| Formula | Space group | Theory | Drude plasma energy ħΩ_p [eV] | Square root of the mean-square Fermi velocity [×10⁵ m/s] | ρλ [×10⁻¹⁶ Ω m²] | min. plasma freq. [eV] | ωp,max [eV] | Resistivity scaling figure of merit ρλ for the best axis [×10⁻¹⁶ Ω m²] |
|---|---|---|---|---|---|---|---|---|
| YCu4Al8 | I4/mmm | r2SCAN | 4.42 | 6.73 | 17.7 | 4.39 | 4.48 | 17.0 |